ωB97M-V//ωB97X-D3(BJ) gives gaseous AlCl3(AsH3) (name: (arsine)trichloroaluminium) a Cl 3p share of the orbital emptied by vertical ionization of 59 %, a As 4p share of the orbital emptied by vertical ionization of 28 %, a As 4s share of the orbital emptied by vertical ionization of 6 %, a H 1s share of the orbital emptied by vertical ionization of 5 % and a root-mean-square radius of the orbital emptied by vertical ionization of 2.4 Å.
ωB97M-V//ωB97X-D3(BJ) gives gaseous AlCl3(NH3) (name: amminetrichloroaluminium) a Cl 3p share of the orbital emptied by vertical ionization of 100 % and a root-mean-square radius of the orbital emptied by vertical ionization of 2.3 Å.
ωB97M-V//ωB97X-D3(BJ) gives gaseous SnCl3 (name: tin trichloride) a Cl 3p share of the orbital emptied by vertical ionization of 44 %, a Sn 5s share of the orbital emptied by vertical ionization of 28 %, a Sn 5p share of the orbital emptied by vertical ionization of 24 % and a root-mean-square radius of the orbital emptied by vertical ionization of 2.1 Å.
ωB97M-V//ωB97X-D3(BJ) gives gaseous LaCl3(NH3) (name: amminetrichlorolanthanum) a Cl 3p share of the orbital emptied by vertical ionization of 96 % and a root-mean-square radius of the orbital emptied by vertical ionization of 2.8 Å.
ωB97M-V//ωB97X-D3(BJ) gives gaseous PF2Cl (name: chlorodifluorophosphine) a Cl 3p share of the orbital emptied by vertical ionization of 32 %, a P 3p share of the orbital emptied by vertical ionization of 26 %, a P 3s share of the orbital emptied by vertical ionization of 24 %, a F 2p share of the orbital emptied by vertical ionization of 16 % and a root-mean-square radius of the orbital emptied by vertical ionization of 1.7 Å.
ωB97M-V//ωB97X-D3(BJ) gives gaseous BCl2(OH) (name: dichloro(hydroxy)borane) a Cl 3p share of the orbital emptied by vertical ionization of 98 % and a root-mean-square radius of the orbital emptied by vertical ionization of 1.9 Å.
ωB97M-V//ωB97X-D3(BJ) predicts that gaseous GeCl4(PMe3) (name: tetrachloro(trimethylphosphine)germanium) has a Cl 3p share of the orbital emptied by vertical ionization of 45 %, a P 3p share of the orbital emptied by vertical ionization of 32 %, a C 2p share of the orbital emptied by vertical ionization of 7 %, a P 3s share of the orbital emptied by vertical ionization of 6 %, a H 1s share of the orbital emptied by vertical ionization of 5 % and a root-mean-square radius of the orbital emptied by vertical ionization of 2.3 Å.
ωB97M-V//ωB97X-D3(BJ) predicts that gaseous GeFCl (name: chlorofluorogermylene) has a Cl 3p share of the orbital emptied by vertical ionization of 39 %, a Ge 4s share of the orbital emptied by vertical ionization of 30 %, a Ge 4p share of the orbital emptied by vertical ionization of 17 %, a F 2p share of the orbital emptied by vertical ionization of 12 % and a root-mean-square radius of the orbital emptied by vertical ionization of 1.8 Å.
ωB97M-V//ωB97X-D3(BJ) gives gaseous SbCl2(OEt) (name: dichloro(ethoxo)antimony) a Cl 3p share of the orbital emptied by vertical ionization of 42 %, a Sb 5p share of the orbital emptied by vertical ionization of 25 %, a Sb 5s share of the orbital emptied by vertical ionization of 18 %, a O 2p share of the orbital emptied by vertical ionization of 8 % and a root-mean-square radius of the orbital emptied by vertical ionization of 2.2 Å.
ωB97M-V//ωB97X-D3(BJ) gives gaseous HfCl3(OH) (name: trichloro(hydroxo)hafnium) a Cl 3p share of the orbital emptied by vertical ionization of 100 % and a root-mean-square radius of the orbital emptied by vertical ionization of 2.4 Å.
ωB97M-V//ωB97X-D3(BJ) gives gaseous YCl3(NH3) (name: amminetrichloroyttrium) a Cl 3p share of the orbital emptied by vertical ionization of 100 % and a root-mean-square radius of the orbital emptied by vertical ionization of 2.6 Å.
ωB97M-V//ωB97X-D3(BJ) gives gaseous GaCl3(PMe3) (name: trichloro(trimethylphosphine)gallium) a Cl 3p share of the orbital emptied by vertical ionization of 49 %, a P 3p share of the orbital emptied by vertical ionization of 31 %, a C 2p share of the orbital emptied by vertical ionization of 6 %, a H 1s share of the orbital emptied by vertical ionization of 5 %, a P 3s share of the orbital emptied by vertical ionization of 5 % and a root-mean-square radius of the orbital emptied by vertical ionization of 2.4 Å.
ωB97M-V//ωB97X-D3(BJ) gives gaseous PtCl4 (name: platinum tetrachloride) a Cl 3p share of the orbital emptied by vertical ionization of 84 %, a Pt 5d share of the orbital emptied by vertical ionization of 16 % and a root-mean-square radius of the orbital emptied by vertical ionization of 2.3 Å.
ωB97M-V//ωB97X-D3(BJ) predicts that gaseous TaF4Cl (name: chlorotetrafluorotantalum) has a Cl 3p share of the orbital emptied by vertical ionization of 86 %, a F 2p share of the orbital emptied by vertical ionization of 12 % and a root-mean-square radius of the orbital emptied by vertical ionization of 1.4 Å.
ωB97M-V//ωB97X-D3(BJ) gives gaseous SnCl2(py) (name: dichloro(pyridine)tin) a Cl 3p share of the orbital emptied by vertical ionization of 37 %, a Sn 5s share of the orbital emptied by vertical ionization of 31 %, a Sn 5p share of the orbital emptied by vertical ionization of 24 % and a root-mean-square radius of the orbital emptied by vertical ionization of 2.1 Å.